Simulation summary

monoclinic Hf₂ZrTaS₈ [#8], Se on the S site (site 6 of 8), site fraction 1/16; OFR2; D(E) averaged from about 0.4 eV below to about 0.4 eV above EF 0.290 states/eV per atom
L10 CoPt, Ag on the Co site, site fraction 1/16; r2SCAN; D(E) averaged from about 0.4 eV below to about 0.4 eV above EF 0.777 states/eV per atom; spin polarisation in the vicinity of the Fermi level -62.17 %; net magnetic moment of the simulation cell (spin only) 37.22 Bohr magnetons; maximum local spin moment 2.211 Bohr magnetons
monoclinic AgNCO [#11], Be on the N site, site fraction 1/12; RS-DDH; computed HOMO-LUMO gap 2.268 eV; net magnetic moment of the simulation cell (spin only) 1 Bohr magnetons; maximum local spin moment 0.089 Bohr magnetons
half-Heusler VRuSb; SCAN+rVV10; computed largest energy gap near the Fermi level 0.465 eV; computed HOMO-LUMO gap 0.465 eV
tetragonal ordered Mg₀.₅Zn₀.₅O(100) surface [#115], d_slab = 8.1 Å; HSE06; mean distance to the closest neighbouring atom 1.921 Å; film thickness (nucleus to nucleus) 6.457 Å; shortest interatomic distance 1.860 Å
GdIrIn [P31m], Pt substituting for Ir (next to 6 Gd and 3 In), 1 in 9; PBEsol; D(E) averaged from about 0.4 eV below to about 0.4 eV above EF 0.719 states/eV per atom; spin polarisation in the vicinity of the Fermi level -4.65 %; net magnetic moment of the simulation cell (spin only) 63.48 Bohr magnetons; maximum local spin moment 6.987 Bohr magnetons
hexagonal SrCaNI [#186], Te on the I site, site fraction 1/8; vdW-DF2 (remark: doubtful: the moment doesn't fit the electron count, so bands are partly filled on this k-mesh); net magnetic moment of the simulation cell (spin only) 0.555 Bohr magnetons; maximum local spin moment 0.216 Bohr magnetons
cubic Sr₂CrNbO₆ [#225]; HSE06 (remark: not the ground state); magnetization M 0.3 μ_B/atom
trigonal URuSn [#157]; PBEsol; D(E) averaged from about 0.4 eV below to about 0.4 eV above EF 1.847 states/eV per atom; spin polarisation in the vicinity of the Fermi level 61.55 %; maximum local spin moment 1.364 Bohr magnetons
TiIrGe [Pnma], neutral Ge vacancy, 24-atom cell, from the pure elements; PBEsol; energy of formation 2.6 eV
trirutile nickel tantalate, Mn on the Ni site, site fraction 1/4; PBEsol+DMFT; largest persistent d-electron local moment in the paramagnet 4.782 Bohr magnetons; largest instantaneous d-shell magnetic moment 4.805 Bohr magnetons
monoclinic La₂PdAl₂ [#12]; r²SCAN+rVV10; D(E) averaged from about 0.4 eV below to about 0.4 eV above EF 0.704 states/eV per atom
tetragonal BaPd₂Ag₄(100) surface [#139], d_slab = 7.0 Å; PBEsol; workfunction 3.9 eV
orthorhombic Mo₃Pd₁₃ [#38], Cu on the Pd site (site 1 of 7), site fraction 1/26; MACE-MPA-0 (machine-learned potential); ΔE_sub 0.3 eV
KAlSeS [C2]; r2SCAN; onset energy of strong light absorption (abs. coeff. 10/μm) 4.655 eV; optical reflectance for 589 nm light 12.04 %; optical constant n at 589 nm 2.063; absorption index k at 589 nm 0.000; optical constant n at 193 nm 2.535; absorption index k at 193 nm 1.272
rhombohedral Sc₄RhCu₂Ga(101̄0) surface [#166], d_slab = 6.6 Å; SG4; computed bandgap 0.0 eV
Ti2MoSi2 [P4/mbm], neutral Ti-on-Mo antisite, 40-atom cell; HSE06; D(E) averaged from about 0.4 eV below to about 0.4 eV above EF 0.331 states/eV per atom
trigonal PbHgSSe [#156], Ag on the Pb site, site fraction 1/9; LDA; computed largest energy gap near the Fermi level 0.836 eV; computed HOMO-LUMO gap 0.000 eV
orthorhombic MnTeMoO₆ [#18]; r2SCAN (remark: not the ground state); computed bandgap 1.5 eV
monoclinic La₅Sn₂O₁₂ [#12], neutral O-site vacancy (site 1 of 4), 38-atom cell, μi = μi(pure element); r2SCAN (remark: doubtful: it includes the strain energy of another functional's geometry); energy of formation 0.5 eV
tetragonal Ca₅ZnIn₄(110) surface [#123], d_slab = 8.0 Å; HSE06 (remark: doubtful: the cells may differ in a second way, such as a distortion that only some of them made, so their differences needn't come from the stated change); workfunction 3.5 eV
tetragonal Sc₄RhPd₃ [#123], Ag on the Pd site (next to 6 Pd and 8 Sc), site fraction 1/12; r2SCAN; ΔE_sub 1.3 eV
trigonal TaNbC [#156]; r2SCAN; D(E) averaged from about 0.4 eV below to about 0.4 eV above EF 0.290 states/eV per atom
FeSi2 [Fm-3m], (110) surface, 3.8 Å film; PBEsol; D(E) averaged from about 0.2 eV below to about 0.2 eV above EF 0.510 states/eV per atom